Sn4 Zn1(001) [Ccce], 9.8 Å film by DFT-PBEsol -> work function 4.22 eV
Ca2 Cr3 O8(110) [C2/m], 10.2 Å film by DFT-PBEsol -> work function 4.10 eV
Co1 Pt3(100) [I4/mmm], 3.8 Å film by DFT-HSE06 -> work function 5.23 eV
Co1 Nb8(100) [I4/mmm], 19.2 Å film by HISS (remark: doubtful: the cells may be in different spin or electronic states, so their differences needn't come from the stated change) -> work function 3.63 eV
HgP2 [Cm], (11-20) surface, 6.7 Å film by DFT-HSE06 -> work function 4.84 eV
CsCrTe2 [R-3m], (11-20) surface, 6.2 Å film by r2SCAN+rVV10 -> work function 3.39 eV
ZrWO4 [I41/amd], (110) surface, 7.0 Å film by DFT-r2SCAN -> work function 3.18 eV
C2 Hf3 N2 Zr1(010) [C2/m], 6.5 Å film by r2SCAN+SOC -> work function 3.28 eV
As2 La3 P1(001) [Immm], 6.4 Å film by BEEF-vdW -> work function 3.71 eV
Ir3Zn2 [R-3m], (10-11) surface, 7.1 Å film by optB88-vdW -> work function 5.12 eV
Sc6IrCo5 [Cmmm], (010) surface, 6.6 Å film by BEEF-vdW (remark: doubtful) -> work function 4.16 eV
Mg1 Sb1 Zr1(001) [I4/mmm], 14.7 Å film by DFT-PBEsol -> work function 3.57 eV
B1 Hf2 N1(100) [Cmcm], 8.3 Å film by DFT-HSE06 -> work function 3.84 eV
Re1 Se1 Te1(001) [F-43m], 15.3 Å film by r2SCAN+rVV10 -> work function 4.73 eV
As1 S1 Y1(010) [Pnma], 9.4 Å film by DFT-PBEsol (remark: doubtful) -> work function 4.52 eV
Mo1 Si2 W1(110) [P4mm], 13.4 Å film by DFT-HSE06 -> work function 4.53 eV
Mo1 Ta3(100) [Pmma], 9.2 Å film by r2SCAN+SOC -> work function 4.79 eV
Pt1 Ta1(110) [P4/mmm], 9.9 Å film by r2SCAN+SOC -> work function 4.55 eV
B1 Ir1(100) [Cmcm], 10.1 Å film by DFT-HSE06 -> work function 4.99 eV
Ga1 La2 Ni2(100) [P4/mbm], 10.8 Å film by DFT-PBEsol -> work function 2.65 eV
Si1 Te1 [R-3m], ultrathin sheet, 2 layers by r2SCAN-L -> work function 3.82 eV
Sc3 Se1 Te1(010) [P21/m], 5.8 Å film by DFT-PBEsol (remark: doubtful: the cell's symmetry or starting geometry may have kept it from a lower structure) -> work function 3.29 eV
Mn2 O6 Pb1(11-20) [P-31m], 9.8 Å film by DFT-HSE06 (remark: not the ground state) -> work function 7.03 eV
Au3 Cu1(0001) [P63/mmc], 11.7 Å film by DFT-HSE06 -> work function 5.10 eV
Hf2 Mo1 Pd1(110) [Fm-3m], 4.6 Å film by mTASK (remark: doubtful) -> work function 3.59 eV
TiMoSe4, As substituting for Se (next to 1 Mo and 2 Ti) in a sheet, 12.5% As by DFT-PBEsol (remark: doubtful) -> work function 5.44 eV
Fe8 Ir1(110) [I4/mmm], 12.1 Å film by DFT-PBEsol -> work function 4.93 eV
Ge1 Ir2 La1 Si1(100) [I4mm], 12.4 Å film by DFT-r2SCAN -> work function 4.19 eV
SrNi4P2 [Cmmm], (110) surface, 14.9 Å film by DFT-HSE06 -> work function 4.48 eV
Ni1 Sb1 Sn1(110) [Pmn21], 8.7 Å film by mBEEF -> work function 4.61 eV
SnHgS2 [P-3m1], (11-20) surface, 10.9 Å film by HSEsol (remark: doubtful) -> work function 4.45 eV
In2 Pd4 Ti3(10-10) [P-3m1], 3.8 Å film by DFT-r2SCAN -> work function 4.05 eV